Computed values

| formula | case | functional | remark | result |
|---|---|---|---|---|
| the reaction H2O* + O* → 2 OH* on Al-terminated θ-CuAl2(001) | - | harmonic transition-state theory on rev-vdW-DF2 | this method missed its lab check on barriers | log10 of the forward rate constant in s⁻¹ (200 °C, per site at unit coverages) 12.2; log10 of the forward rate constant in s⁻¹ (300 °C, per site at unit coverages) 12.3; log10 of the forward rate constant in s⁻¹ (400 °C, per site at unit coverages) 12.3; log10 of the backward rate constant in s⁻¹ (300 °C, per site at unit coverages) 10.3 |
| CH₂NH(ads) → CH₂N(ads) + H(ads) on Si-terminated Mo₅Si₃(110) | - | harmonic transition-state theory on rev-vdW-DF2 | this method missed its lab check on barriers | log10 of the forward rate constant in s⁻¹ (200 °C) -0.7; log10 of the forward rate constant in s⁻¹ (300 °C) 1.8; log10 of the forward rate constant in s⁻¹ (400 °C) 3.6; log10 of the backward rate constant in s⁻¹ (300 °C, per site at unit coverages) -0.3; log10 of the reaction probability per collision from the gas (300 °C) 0.0 |
| dissociation of MoO((CH₃)₃CN)* into Mo((CH₃)₃CN)* and O* on the Mo(110) surface | - | harmonic transition-state theory on rev-vdW-DF2 | this method missed its lab check on barriers; a ligand is bound by another atom than usual; the saddle has no imaginary mode on a rigid slab; the barrier may be too low, as DFT didn't follow the whole path; an earlier saddle may be higher | log10 of the forward rate constant in s⁻¹ (200 °C) 8.2; log10 of the forward rate constant in s⁻¹ (300 °C) 9.1; log10 of the forward rate constant in s⁻¹ (400 °C) 9.8 |
| reaction AlCpI2* → AlCpI* + I* on Al/Ir-terminated IrAl(110) | - | harmonic transition-state theory on rev-vdW-DF2 | this method missed its lab check on barriers; no saddle was found on the path | log10 of the forward rate constant in s⁻¹ (200 °C) 10.6; log10 of the forward rate constant in s⁻¹ (300 °C) 11.2; log10 of the forward rate constant in s⁻¹ (400 °C) 11.6; log10 of the backward rate constant in s⁻¹ (300 °C, per site at unit coverages) 7.3; log10 of the reaction probability per collision from the gas (300 °C) 0.0 |
| the reaction Ti(CH3CH(CH3)O)3(NH2)* → Ti(CH3CH(CH3)O)3(NH)* + H* on N/Ti-terminated TiN(100) | - | harmonic transition-state theory on RPBE//rev-vdW-DF2 | - | log10 of the forward rate constant in s⁻¹ (200 °C) -0.8; log10 of the forward rate constant in s⁻¹ (300 °C) 1.7; log10 of the forward rate constant in s⁻¹ (400 °C) 3.4; log10 of the backward rate constant in s⁻¹ (300 °C, per site at unit coverages) 7.1 |
| dissociation of star-shaped C4* into CCC* and C* on Rh(211) | star-C4: three bare carbon atoms around a fourth | harmonic transition-state theory on r2SCAN+rVV10//rev-vdW-DF2 | the same calculation in rev-vdW-DF2 missed its lab check on barriers; the slab's lower magnetic state isn't used | log10 of the forward rate constant in s⁻¹ (200 °C) 9.3; log10 of the forward rate constant in s⁻¹ (300 °C) 10.0; log10 of the forward rate constant in s⁻¹ (400 °C) 10.5; log10 of the backward rate constant in s⁻¹ (300 °C, per site at unit coverages) -2.5 |
| breakdown of CH₂C(O)CHC(C)O already adsorbed on ruthenium (101̄1) into CH₂C(O)CHCO* and adsorbed C | - | harmonic transition-state theory on rev-vdW-DF2 | this method missed its lab check on barriers | log10 of the forward rate constant in s⁻¹ (200 °C) -0.3; log10 of the forward rate constant in s⁻¹ (300 °C) 2.2; log10 of the forward rate constant in s⁻¹ (400 °C) 4.0; log10 of the backward rate constant in s⁻¹ (300 °C, per site at unit coverages) -6.1 |
| bromine abstraction from adsorbed Al(CH₃CH(CH₂)CH₃)3Br by the aluminum/scandium-terminated (111) face of Al₃Sc to leave Al(CH₃CH(CH₂)CH₃)3 and Br on the surface | - | harmonic transition-state theory on r2SCAN+rVV10//rev-vdW-DF2 | the same calculation in rev-vdW-DF2 missed its lab check on barriers; only an estimate, as no saddle converged | log10 of the forward rate constant in s⁻¹ (200 °C) 9.0; log10 of the forward rate constant in s⁻¹ (300 °C) 9.7; log10 of the forward rate constant in s⁻¹ (400 °C) 10.2; log10 of the backward rate constant in s⁻¹ (300 °C, per site at unit coverages) 6.2 |
| elementary step SiFI* + * → SiF* + I* on C54-TiSi₂(111) with Si termination | - | harmonic transition-state theory on RPBE//rev-vdW-DF2 | the saddle has no imaginary mode on a rigid slab | log10 of the forward rate constant in s⁻¹ (200 °C) 6.5; log10 of the forward rate constant in s⁻¹ (300 °C) 7.6; log10 of the forward rate constant in s⁻¹ (400 °C) 8.3; log10 of the backward rate constant in s⁻¹ (300 °C, per site at unit coverages) 8.2 |
| COH* → OH* + C* on Si-terminated PtSi(011) (b < a < c setting) | - | harmonic transition-state theory on RPBE//rev-vdW-DF2 | the surface itself rearranges | log10 of the forward rate constant in s⁻¹ (200 °C) -3.3; log10 of the forward rate constant in s⁻¹ (300 °C) -0.5; log10 of the forward rate constant in s⁻¹ (400 °C) 1.5 |
| CH₃NC* + O* → CH₂NC* + OH* on Ni(111) | - | harmonic transition-state theory on rev-vdW-DF2 | this method missed its lab check on barriers | log10 of the forward rate constant in s⁻¹ (200 °C, per site at unit coverages) 0.8; log10 of the forward rate constant in s⁻¹ (300 °C, per site at unit coverages) 2.7; log10 of the forward rate constant in s⁻¹ (400 °C, per site at unit coverages) 4.0; log10 of the backward rate constant in s⁻¹ (300 °C, per site at unit coverages) 8.3 |
| elementary step CH₃CHCH₂* + * → CH₃CCH₂* + H* on tetragonal WSi₂(112) with Si termination | - | harmonic transition-state theory on RPBE//rev-vdW-DF2 | - | log10 of the forward rate constant in s⁻¹ (200 °C) -1.4; log10 of the forward rate constant in s⁻¹ (300 °C) 1.1; log10 of the forward rate constant in s⁻¹ (400 °C) 2.9; log10 of the backward rate constant in s⁻¹ (300 °C, per site at unit coverages) -2.3; log10 of the reaction probability per collision from the gas (300 °C) -12.3 |
| dissociation of adsorbed CH₂N into adsorbed HCN and H on Cu(111) | - | harmonic transition-state theory on optB88-vdW//rev-vdW-DF2 | the same calculation in rev-vdW-DF2 missed its lab check on barriers | log10 of the forward rate constant in s⁻¹ (200 °C) 2.3; log10 of the forward rate constant in s⁻¹ (300 °C) 4.3; log10 of the forward rate constant in s⁻¹ (400 °C) 5.8; log10 of the backward rate constant in s⁻¹ (300 °C, per site at unit coverages) 7.2 |
| reaction Ir(EtCp)(CO)2* + O* → Ir(EtCp)(CO)* + CO2* on Ir(111) | - | harmonic transition-state theory on r2SCAN+rVV10//rev-vdW-DF2 | the same calculation in rev-vdW-DF2 missed its lab check on barriers; only an estimate, as no saddle converged | log10 of the forward rate constant in s⁻¹ (200 °C, per site at unit coverages) 6.3; log10 of the forward rate constant in s⁻¹ (300 °C, per site at unit coverages) 7.6; log10 of the forward rate constant in s⁻¹ (400 °C, per site at unit coverages) 8.6; log10 of the backward rate constant in s⁻¹ (300 °C, per site at unit coverages) 8.4 |
| the reaction CH2CCCCH2* → CH2CCCCH* + H* on Co/Si-terminated CoSi2(110) | - | harmonic transition-state theory on RPBE//rev-vdW-DF2 | - | log10 of the forward rate constant in s⁻¹ (200 °C) 5.9; log10 of the forward rate constant in s⁻¹ (300 °C) 7.1; log10 of the forward rate constant in s⁻¹ (400 °C) 8.0; log10 of the backward rate constant in s⁻¹ (300 °C, per site at unit coverages) 9.1; log10 of the reaction probability per collision from the gas (300 °C) 0.0 |
| surface dissociation step CH₂CHCH* + * → CHCHCH* + H* on Al/Co-terminated CoAl(110) | - | harmonic transition-state theory on RPBE//rev-vdW-DF2 | - | log10 of the forward rate constant in s⁻¹ (200 °C) 8.2; log10 of the forward rate constant in s⁻¹ (300 °C) 9.0; log10 of the forward rate constant in s⁻¹ (400 °C) 9.6; log10 of the backward rate constant in s⁻¹ (300 °C, per site at unit coverages) 8.3 |